DFT results

Sc2CuNi5Ge [Cm]; r2SCAN; density of electronic states g(E) within roughly 0.4 eV on either side of the Fermi level: 0.620 states/eV per atom; enthalpy of mixing ΔH_mix from the C2/m end members Sc2Ni6Ge and Sc2Cu6Ge: 7.160 meV/atom
RbCaCO3F [P-6m2], (11-20) surface, 10.2 Å film; HSE06; surface energy σ: 0.39 J/m2
CdHg2Te3 [P3m1], neutral Li interstitial, 36-atom cell, from the pure elements; MS1 (remark: doubtful: it includes the strain energy of another functional's geometry); energy of formation: -0.78 eV
Mg2YSnN [P4/mmm], neutral Mg interstitial, 30-atom cell, from the pure elements; PBEsol; energy of formation: 3.20 eV